Calculated properties

Compound	Space group	System	Method	Result
MgCd4O5	I-4	-	r²SCAN	ΔE_f -1.50 eV/atom
Al2GeS	I-42d	-	r²SCAN's bands fitted to HSE06's (with spin-orbit coupling)	band-gap energy of the bands employed, from HSE06 with spin-orbit coupling (SOC) 1.76 eV
Y3SbO7	Cmcm	-	r²SCAN	largest principal value of the r2SCAN BTE lattice thermal conductivity tensor at 300 K 3.10 W/mK
AgGe2As3	Cc	-	r²SCAN	ΔE_f 0.02 eV/atom
CaMgSn2As4	I-4	-	G0W0 with spin-orbit coupling	calculated bandgap 1.38 eV
Cu2CdSnTe3S	Cm	-	HSE	calculated bandgap 0.73 eV
perovskite holmium chromite	-	temperature: 300	Boltzmann equation in the hybrid HSE06	average phonon linewidth-to-frequency ratio at 300 K from the Boltzmann transport equation with HSE06 1.45 %; off-diagonal share of the lattice thermal conductivity at 300 K in an HSE06 BTE calculation 3.78 %
Zn2SiS4	I-4	temperature: 300	r²SCAN	largest principal value of the r2SCAN BTE lattice thermal conductivity tensor at 300 K 11.13 W/mK; direction-averaged phonon thermal conductivity of the isotopically pure crystal at 300 K from the Boltzmann transport equation with r2SCAN 11.14 W/mK; four-phonon contribution to the total scattering rate of heat-carrying phonons at 300 K (BTE, r2SCAN) 6.0 %; Λ at κ_cum/κ_L = 0.5 (r2SCAN phonon BTE, 300 K) 195.4 nm; BTE-calculated LTC along the a axis at 300 K using r2SCAN 11.13 W/mK; κ_L along b at 300 K (r2SCAN, phonon BTE) 11.13 W/mK